Calculated properties

PET-OMat-S (machine-learned potential) gives Pt5Ni [Amm2, #38] a cell volume per atom of 15 Å3/atom.
PET-MAD-S 1.6 (machine-learned potential) gives AlB3P2Sb2 [Cmm2, #35] (under 3 GPa) a cell volume per atom of 16 Å3/atom.
DFT-PBEsol gives Sn3Pb2Si3 [P3m1] (+1% biaxial strain in the (10-10) plane) a strain-induced change in total energy of 1.796 meV atom⁻¹.
SevenNet-0 (machine-learned potential) predicts that PdO2F [C222_1, #20] has a lowest zone-center optical phonon frequency (negative if imaginary) of 88.15 cm^-1.
DFT-PBEsol predicts that Zr3AuZn2 [P4mm, #99] has an elastic modulus C33 of 141.7 GPa, an elastic modulus C44 of 66.04 GPa, an isotropically averaged Drude plasma energy of 2.877 eV, a Drude ħω_p (ab-plane component) of 3.330 eV, an intraband plasma energy for polarisation parallel to the c axis of 1.630 eV and a (ρλ)_avg over directions of 23.72 10⁻¹⁶ Ω m².
DFT-PBEsol predicts that Ti2HfZn3 [P4/mmm] (remark: without LO-TO splitting) has a highest optical phonon frequency at Γ of 247 cm^-1.
hybrid DFT (HSE06) predicts that Zr3Ti3MnCo2Pd3 [Cmm2] has a N(E) within ~0.4 eV of EF of 0.470 states/eV per atom and a mixing energy relative to ZrTiCoPd and ZrTiMnPd in the P4mm structure of -9.808 meV atom⁻¹.
DFT (r2SCAN) gives TaNiAs [P-62m, #189] a cell volume per atom of 14 Å3/atom.
DFT (r2SCAN) predicts that Au2SnSb [R-3m, #166] ((11-20)-plane biaxial strain: +1.5%, cell clamped out of plane) has a mean nearest-neighbor separation of 2.868 Å, a shortest bond length from Sb to its first coordination sphere of 2.867 Å and a d_max from Sb to its first coordination shell of 2.885 Å.
hybrid DFT (HSE06) gives Mg2Zn2STe3 [Pmm2, #25] (+1% uniaxial deformation along [100]) a calculated Eg (direct) of 2.156 eV.
HSE06+D3(BJ) gives elemental bromine (Br) [P2_1/c, #14] a lowest zone-center optical phonon frequency (negative if imaginary) of 25.23 cm^-1.
r²SCAN+D3(BJ)-ATM gives LaP2O4I [P4/mmm, #123] a cell volume per atom of 16 Å3/atom.